Computed values

According to RPBE, L12 Rh$_{3}$V (remark: not checked against measurements) has a product of bulk resistivity and electron mean free path, ρ₀λ, for constant mean free path of 9.33 ×10⁻¹⁶ Ω m².
According to r2SCAN + SOC, ZrBeSi [P63/mmc] (r2SCAN structure) has an a-axis ρ₀λ figure of merit in the constant-mean-free-path approximation of 46.4 ×10⁻¹⁶ Ω m², a c-axis ρ₀λ figure of merit in the constant-mean-free-path approximation of 41.6 ×10⁻¹⁶ Ω m² and a ρλ product (constant mean free path, from the direction-averaged conductivity) of 44.7 ×10⁻¹⁶ Ω m².
According to DFT-r2SCAN, D0a Ni$_{3}$Ta (geometry optimized at the r²SCAN level, axis convention a < c < b) has an a-axis ρ₀λ figure of merit in the constant-mean-free-path approximation of 12.0 ×10⁻¹⁶ Ω m², a ρ₀λ product along b (constant mean free path approximation) of 10.1 ×10⁻¹⁶ Ω m², a c-axis ρ₀λ figure of merit in the constant-mean-free-path approximation of 25.0 ×10⁻¹⁶ Ω m² and a ρλ product (constant mean free path, from the direction-averaged conductivity) of 13.5 ×10⁻¹⁶ Ω m².
At the DFT-r2SCAN level, A15 Mo3Pt [Pm-3n] (r2SCAN structure) (remark: the lattice has imaginary phonons at 295 K in one or more functionals) shows a product of bulk resistivity and electron mean free path, ρ₀λ, for constant mean free path of 9.41 ×10⁻¹⁶ Ω m².
At the r2SCAN + SOC level, SrZnSi [P63/mmc] (r2SCAN structure) shows an a-axis ρ₀λ figure of merit in the constant-mean-free-path approximation of 55.9 ×10⁻¹⁶ Ω m², a c-axis ρ₀λ figure of merit in the constant-mean-free-path approximation of 176 ×10⁻¹⁶ Ω m² and a ρλ product (constant mean free path, from the direction-averaged conductivity) of 72.4 ×10⁻¹⁶ Ω m².
At the DFT-r2SCAN level, IrGe [Pnma] (r2SCAN structure, axes b < a < c) shows an a-axis ρ₀λ figure of merit in the constant-mean-free-path approximation of 17.8 ×10⁻¹⁶ Ω m², a ρ₀λ product along b (constant mean free path approximation) of 7.84 ×10⁻¹⁶ Ω m², a c-axis ρ₀λ figure of merit in the constant-mean-free-path approximation of 11.6 ×10⁻¹⁶ Ω m² and a ρλ product (constant mean free path, from the direction-averaged conductivity) of 11.1 ×10⁻¹⁶ Ω m².
According to r2SCAN + SOC, Y5Ge3 [P63/mcm] (r2SCAN structure) has an a-axis ρ₀λ figure of merit in the constant-mean-free-path approximation of 51.4 ×10⁻¹⁶ Ω m², a c-axis ρ₀λ figure of merit in the constant-mean-free-path approximation of 33.1 ×10⁻¹⁶ Ω m² and a ρλ product (constant mean free path, from the direction-averaged conductivity) of 43.4 ×10⁻¹⁶ Ω m².
According to DFT-PBEsol, YAg [Pm-3m] (r2SCAN structure) has a product of bulk resistivity and electron mean free path, ρ₀λ, for constant mean free path of 12.8 ×10⁻¹⁶ Ω m².
At the r2SCAN + SOC level, zeta′-SnAu$_{5}$ (r2SCAN-optimized geometry) shows an a-axis ρ₀λ figure of merit in the constant-mean-free-path approximation of 11.5 ×10⁻¹⁶ Ω m², a c-axis ρ₀λ figure of merit in the constant-mean-free-path approximation of 16.0 ×10⁻¹⁶ Ω m² and a ρλ product (constant mean free path, from the direction-averaged conductivity) of 12.7 ×10⁻¹⁶ Ω m².
According to LAK, ZnLi$_{2}$Ge [No. 194] (r2SCAN-optimized geometry) has an a-axis ρ₀λ figure of merit in the constant-mean-free-path approximation of 39.4 ×10⁻¹⁶ Ω m², a c-axis ρ₀λ figure of merit in the constant-mean-free-path approximation of 163 ×10⁻¹⁶ Ω m² and a ρλ product (constant mean free path, from the direction-averaged conductivity) of 52.7 ×10⁻¹⁶ Ω m².
According to DFT-r2SCAN, YAu2Si2 [I4/mmm] (r2SCAN structure) has an a-axis ρ₀λ figure of merit in the constant-mean-free-path approximation of 18.2 ×10⁻¹⁶ Ω m², a c-axis ρ₀λ figure of merit in the constant-mean-free-path approximation of 15.5 ×10⁻¹⁶ Ω m² and a ρλ product (constant mean free path, from the direction-averaged conductivity) of 17.2 ×10⁻¹⁶ Ω m².
At the DFT-r2SCAN level, skutterudite Pt$_{4}$BaGe$_{12}$ (r2SCAN-optimized geometry) shows a product of bulk resistivity and electron mean free path, ρ₀λ, for constant mean free path of 19.4 ×10⁻¹⁶ Ω m².
At the DFT-HSE06 level, Ir$_{2}$Ca$_{2}$Si [No. 15] (r2SCAN-relaxed structure, b < c < a) shows a ρλ product (constant mean free path, from the direction-averaged conductivity) of 43.6 ×10⁻¹⁶ Ω m².
According to TASK, LiCu2Si [Fm-3m] (remark: not checked against measurements) has a product of bulk resistivity and electron mean free path, ρ₀λ, for constant mean free path of 9.20 ×10⁻¹⁶ Ω m².
According to DFT-r2SCAN, rock-salt HfC [Fm-3m] (r2SCAN structure) has a product of bulk resistivity and electron mean free path, ρ₀λ, for constant mean free path of 27.9 ×10⁻¹⁶ Ω m².
At the RPBE level, TiPt8 [I4/mmm] (remark: not checked against measurements) shows an a-axis ρ₀λ figure of merit in the constant-mean-free-path approximation of 8.04 ×10⁻¹⁶ Ω m², a c-axis ρ₀λ figure of merit in the constant-mean-free-path approximation of 7.14 ×10⁻¹⁶ Ω m² and an orientation-averaged ρ₀λ figure of merit in the constant-mean-free-path approximation of 7.72 ×10⁻¹⁶ Ω m².
At the DFT-r2SCAN level, AuCu3-type Sn$_{3}$Y [No. 221] (remark: not checked against measurements; the phonons aren't converged) shows a product of bulk resistivity and electron mean free path, ρ₀λ, for constant mean free path of 9.11 ×10⁻¹⁶ Ω m².
At the r2SCAN + SOC level, Heusler AlTaNi$_{2}$ (r2SCAN-optimized geometry) (remark: the lattice has imaginary phonons at 295 K in one or more functionals) shows a product of bulk resistivity and electron mean free path, ρ₀λ, for constant mean free path of 12.0 ×10⁻¹⁶ Ω m².
At the r2SCAN + SOC level, Re$_{3}$P$_{4}$ [No. 12] (r2SCAN-relaxed structure, b < c < a) shows a ρλ product (constant mean free path, from the direction-averaged conductivity) of 20.5 ×10⁻¹⁶ Ω m².
At the TASK level, beta-LiAl [Fd-3m] (remark: not checked against measurements) shows a product of bulk resistivity and electron mean free path, ρ₀λ, for constant mean free path of 111 ×10⁻¹⁶ Ω m².
At the DFT-PBEsol level, AlPtLa [No. 62] (r²SCAN geometry, b < a < c setting) shows an a-axis ρ₀λ figure of merit in the constant-mean-free-path approximation of 23.9 ×10⁻¹⁶ Ω m², a ρ₀λ product along b (constant mean free path approximation) of 26.1 ×10⁻¹⁶ Ω m², a c-axis ρ₀λ figure of merit in the constant-mean-free-path approximation of 37.1 ×10⁻¹⁶ Ω m² and a ρλ product (constant mean free path, from the direction-averaged conductivity) of 28.0 ×10⁻¹⁶ Ω m².
At the LAK level, khatyrkite (copper dialuminide) (remark: not checked against measurements) shows an a-axis ρ₀λ figure of merit in the constant-mean-free-path approximation of 8.56 ×10⁻¹⁶ Ω m², a c-axis ρ₀λ figure of merit in the constant-mean-free-path approximation of 6.99 ×10⁻¹⁶ Ω m² and an orientation-averaged ρ₀λ figure of merit in the constant-mean-free-path approximation of 7.97 ×10⁻¹⁶ Ω m².
According to DFT-HSE06, Sn$_{4}$Hf$_{5}$ [No. 193] (r2SCAN-optimized geometry) has an a-axis ρ₀λ figure of merit in the constant-mean-free-path approximation of 30.5 ×10⁻¹⁶ Ω m², a c-axis ρ₀λ figure of merit in the constant-mean-free-path approximation of 14.8 ×10⁻¹⁶ Ω m² and a ρλ product (constant mean free path, from the direction-averaged conductivity) of 22.5 ×10⁻¹⁶ Ω m².
At the LAK level, cubic perovskite SrNbO3 [Pm-3m] (r2SCAN structure) shows a product of bulk resistivity and electron mean free path, ρ₀λ, for constant mean free path of 14.8 ×10⁻¹⁶ Ω m².
According to DFT-r2SCAN, IrLaGe [No. 109] (r2SCAN-optimized geometry) has an a-axis ρ₀λ figure of merit in the constant-mean-free-path approximation of 32.1 ×10⁻¹⁶ Ω m², a c-axis ρ₀λ figure of merit in the constant-mean-free-path approximation of 45.2 ×10⁻¹⁶ Ω m² and a ρλ product (constant mean free path, from the direction-averaged conductivity) of 35.5 ×10⁻¹⁶ Ω m².
At the DFT-r2SCAN level, NbPS [Immm] (r2SCAN structure, axes a < b < c) shows an a-axis ρ₀λ figure of merit in the constant-mean-free-path approximation of 18.3 ×10⁻¹⁶ Ω m², a ρ₀λ product along b (constant mean free path approximation) of 18.4 ×10⁻¹⁶ Ω m², a c-axis ρ₀λ figure of merit in the constant-mean-free-path approximation of 44.1 ×10⁻¹⁶ Ω m² and a ρλ product (constant mean free path, from the direction-averaged conductivity) of 22.8 ×10⁻¹⁶ Ω m².
According to DFT-HSE06, In$_{2}$Sr [No. 194] (r2SCAN-optimized geometry) has an a-axis ρ₀λ figure of merit in the constant-mean-free-path approximation of 90.7 ×10⁻¹⁶ Ω m², a c-axis ρ₀λ figure of merit in the constant-mean-free-path approximation of 213 ×10⁻¹⁶ Ω m² and a ρλ product (constant mean free path, from the direction-averaged conductivity) of 112 ×10⁻¹⁶ Ω m².
At the r2SCAN + SOC level, FeTaP [No. 62] (r²SCAN geometry, b < a < c setting) shows an a-axis ρ₀λ figure of merit in the constant-mean-free-path approximation of 50.2 ×10⁻¹⁶ Ω m², a ρ₀λ product along b (constant mean free path approximation) of 32.1 ×10⁻¹⁶ Ω m², a c-axis ρ₀λ figure of merit in the constant-mean-free-path approximation of 42.0 ×10⁻¹⁶ Ω m² and a ρλ product (constant mean free path, from the direction-averaged conductivity) of 40.0 ×10⁻¹⁶ Ω m².
According to DFT-PBEsol, Pb$_{2}$Rh [No. 140] (r2SCAN-optimized geometry) has an a-axis ρ₀λ figure of merit in the constant-mean-free-path approximation of 13.8 ×10⁻¹⁶ Ω m², a c-axis ρ₀λ figure of merit in the constant-mean-free-path approximation of 19.4 ×10⁻¹⁶ Ω m² and a ρλ product (constant mean free path, from the direction-averaged conductivity) of 15.2 ×10⁻¹⁶ Ω m².
According to LAK, Pt$_{3}$Hf$_{2}$ [No. 139] (r2SCAN-optimized geometry) (remark: the lattice has imaginary phonons at 295 K in one or more functionals) has an a-axis ρ₀λ figure of merit in the constant-mean-free-path approximation of 11.5 ×10⁻¹⁶ Ω m², a c-axis ρ₀λ figure of merit in the constant-mean-free-path approximation of 19.5 ×10⁻¹⁶ Ω m² and a ρλ product (constant mean free path, from the direction-averaged conductivity) of 13.3 ×10⁻¹⁶ Ω m².
At the r2SCAN + SOC level, PdIn [Pm-3m] (remark: not checked against measurements) shows a product of bulk resistivity and electron mean free path, ρ₀λ, for constant mean free path of 9.06 ×10⁻¹⁶ Ω m².
According to LAK, LiSr2Ge3 [Fmmm] (r2SCAN structure, axes a < b < c) has an a-axis ρ₀λ figure of merit in the constant-mean-free-path approximation of 62.0 ×10⁻¹⁶ Ω m², a ρ₀λ product along b (constant mean free path approximation) of 171 ×10⁻¹⁶ Ω m², a c-axis ρ₀λ figure of merit in the constant-mean-free-path approximation of 102 ×10⁻¹⁶ Ω m² and a ρλ product (constant mean free path, from the direction-averaged conductivity) of 94.4 ×10⁻¹⁶ Ω m².